DFT results

## bixbyite Y2O3, Zn_Y, charge +2, spin 3/2, on the Y site with 6 O at a mean 2.28 Å, about C3 symmetry, nucleus: O with 4 Y at 2.24 to 2.35 Å, 2.73 Å from the atom with the most spin, mean of 3 alike
hybrid DFT (HSE06) results
remark: a lower, rearranged state exists; the ground state is unsure
isotropic hyperfine interaction with the oxygen-17 nucleus: -3.62 MHz
electron–nuclear dipolar coupling constant T for ¹⁷O (A∥ = A_iso + 2T): -4.52 MHz
electric quadrupole interaction constant eQV_zz/h of O-17: -1.76 MHz
quadrupolar asymmetry parameter ηQ: 0.19
local spin population from Voronoi analysis: 0.079 electrons
net s-electron spin within the atom's projector augmented-wave sphere: 0.002 electrons